Simulation summary

[AM05] Mo4Pd5Pt3 intermetallic (C2): density of states within about 0.4 eV of the Fermi level = 0.649 states/eV per atom
[DFT (PBEsol)] PtNiCu2 intermetallic (I4/mmm), Pd at the Ni position, 1 out of 8: density of states within about 0.4 eV of the Fermi level = 1.339 states/eV per atom, spin polarisation near the Fermi level = -4.42 %, largest spin moment on one atom = 0.090 μB
[DFT (r2SCAN)] niobium nitride (Nb4N5) (I4/m), Na at the Nb position, 1 out of 16: lattice constant a = 6.910 Å, lattice constant c = 4.279 Å, mean distance from the doped site to its 6 nearest neighbours = 2.259 Å, change in volume per atom = 0.856 %
[mBEEF] MgRhZn, (001) film, about 14 Å thick (on the ordered crystal's own axes), with Cd for the outermost Mg: density of states within about 0.2 eV of the Fermi level = 0.419 states/eV per atom
[DFT (r2SCAN)] (11-20) ZnCd4S4Se surface (R3m), 8.2 Å thick film: calculated smallest direct gap = 2.116 eV
[r2SCAN+rVV10] germanium(II) iodide (R-3m): hole mass (harmonic mean over directions) = 1.457 m_e
[hybrid DFT (HSE06)] Ti4Al7Ge (P-1), close pair (remark: doubtful: it includes the strain energy of another functional's geometry): interaction energy of the pair (negative for attraction) = 0.217 eV
[PBEsol+DMFT] LaFeAl2O6 (R3) (remark: not the ground state): largest lasting moment of a d shell in the paramagnet = 4.753 μB, largest instantaneous moment of a d shell = 4.776 μB
[mBEEF] calcium iridium boride (Ca2IrB) (R3m), neutral Ca vacancy (site 2 of 2), 28 atoms per supercell: density of states within about 0.4 eV of the Fermi level = 0.544 states/eV per atom
[hybrid DFT (HSE06)] (010) Ga3NPSb surface (Cm), 3.7 Å thick film: calculated band gap = 2.5 eV
[DFT (r2SCAN)] dihafnium sulfide (P63/mmc), Pd at the Hf position, 2.08% Pd-doped: lattice constant a = 3.377 Å, lattice constant c = 11.76 Å, mean distance from the doped site to its 3 nearest neighbours = 2.768 Å, change in volume per atom = -0.138 %
[MS0] hafnium niobium silicide (HfNb2Si2) (P4/mbm), (100)-oriented surface, 13.6 Å thick film: density of states within about 0.2 eV of the Fermi level = 0.585 states/eV per atom